GaAuCl4 (I-4, no. 82) was studied in PET-MAD-S 1.6 (machine-learned potential) (remark: doubtful: it relaxed to a cell whose proportions differ from the given one's by over 8%), where its volume equals 28.3 Å³/atom.